{"formula": "HfTi3C4", "sg": "Pm-3m", "xc": "DFT (LDA)", "density of states within about 0.2 eV of the Fermi level [states/eV per atom]": 0.143}
{"formula": "Zr3InN", "sg": "Pmmm", "xc": "SCAN", "density of states within about 0.2 eV of the Fermi level [states/eV per atom]": 0.629}